Simulation summary

At the DFT-PBE level, Sr6MgCdIr2O12 (R32) shows a magnetic moment of 0.09 μB/atom.
At the DFT-PBEsol level, monoclinic tungsten diphosphide(1 0 0) (slab thickness = 3.7 Å) shows a DOS within ~0.2 eV of EF of 0.575 states/eV per atom.
At the MACE-MPA-0 (machine-learned potential) level, In2SiGeO7 (Cm) shows a polycrystalline shear wave velocity of 3.172 km s⁻¹ and a Debye temperature derived from elastic moduli of 450.5 K.
At the vdW-DF-C09 level, a thin film exposing the (100) face of Ba2SnPbO6 (barium tin lead oxide) (~9 Å thick) shows a CBM depth below vacuum of 5.42 eV.
At the DFT-r2SCAN level, a cadmium dopant on a gold site (2-fold site) in Au2P3 (gold phosphide) (C2/m) (1 in every 12 substituted) shows a lattice parameter a of 5.924 angstrom, a b of 14.46 angstrom, a unit-cell edge length c of 4.747 angstrom, a mean dopant-site bond length (CN = 2) of 2.496 angstrom and a change in average atomic volume of 0.885 %.
At the DFT-PBEsol level, MoCr3B4 (molybdenum chromium boride) (Amm2) shows a lattice parameter a of 5.890 angstrom, a b of 2.969 angstrom and a unit-cell edge length c of 7.961 angstrom.
At the DFT (LDA) level, K3RbTa4O12 (potassium rubidium tantalum oxide) (C2) shows an electron band mass of 2.77 mₑ.
According to PET-MAD-S 1.6 (machine-learned potential), a neutral gallium-on-antimony antisite (site 2 of 2) in Ga3PSb2 (P3m1) (24-atom supercell, elemental reference states) has a defect formation enthalpy ΔHf of 1.11 eV.
At the DFT-r2SCAN level, hcp metallic silver(0001) (slab thickness = 7.1 Å) (remark: doubtful) shows a DOS within ~0.2 eV of EF of 0.282 states/eV per atom.
According to PET-OMAD-S+D3(BJ) (machine-learned potential), Be2BrCl3 (Cm) has a ΔHf of -1.43 eV/atom.
At the MACE-MPA-0 (machine-learned potential) level, YCd4SbS3O (Pmmm) shows a Γ-point frequency of the computational cell's topmost phonon branch of 333.7 cm^-1.
According to DFT-r2SCAN, the (11-20) surface of TaWN2 (P-6m2) (7.2 Å film) has a surface energy of 2.34 J/m^2.
According to DFT-PBE, InGaAsSb (Pmn21) has a calculated Eg of 0.00 eV.
According to DFT-PBE, the (0 1 0) surface plane of WMo intermetallic (Imma) (slab thickness = 4.4 Å) (remark: doubtful) has a DOS within ~0.2 eV of EF of 0.977 states/eV per atom.
According to DFT-PBEsol, the (010) surface of HfZrSi2 (Pmc21) (15.7 Å film) has a work function φ of 3.92 eV.
At the DFT-PBE level, a neutral chlorine monovacancy in a sheet of Cu2WP2Cl2 (calculated in a cell of 28 atoms) shows a total spin moment per cell of 1 Bohr magnetons and a max. atomic spin moment ms of 0.400 Bohr magnetons.
At the GFN1-xTB (tight binding) level, a nitrogen dopant on a sulfur site in 1T-titanium disulphide (+1.5% (0001) epitaxial strain, dopant fraction 1/18) (remark: doubtful: it relaxed to a cell whose proportions differ from the given one's by over 8%) shows a DOS within ~0.4 eV of EF of 0.435 states/eV per atom.
According to PBE+D3(BJ), NbMoS3Se (Cm) has an average interlayer spacing of 5.941 angstrom.
At the DFT-PBE level, a germanium dopant on a silicon site in ditantalum silicide (I4/mcm) (1 in every 8 substituted) shows a DOS within ~0.4 eV of EF of 0.599 states/eV per atom.
According to DFT-r2SCAN, a neutral mercury monovacancy in CsCl-type LiHg (calculated in a cell of 32 atoms) has an average displacement of first-nearest-neighbor atoms away from the defect site of -0.032 angstrom and a largest host-atom relaxation distance of 0.066 angstrom.
When CoAl (Pm-3m) is measured, a = 2.86 Å (CsCl type) and the density is 6.04 g/cm³ (cubic, theoretical density). According to DFT-PBE, B2 CoAl (Pm-3m) has a lattice parameter a of 2.852 angstrom, a density of 6.151 g/cc, a mean distance to the closest neighbouring atom of 2.470 angstrom and an average distance from Al to its 8 nearest neighbors of 2.470 angstrom.
At the DFT-PBEsol level, a neutral nitrogen monovacancy (site 6 of 8) in Sn3GeSi2N8 (Pm) (28-atom supercell, elemental reference states) shows a defect formation enthalpy ΔHf of 1.52 eV.
According to DFT-PBEsol, an arsenic dopant on a germanium site in CGeSi6 (P3m1) (1 in every 4 substituted) has a DOS within ~0.4 eV of EF of 0.139 states/eV per atom.
According to PBE0@PBE, a sheet of InGaSe2 (P3m1) (1 layer) has a calculated Eg of 3.01 eV.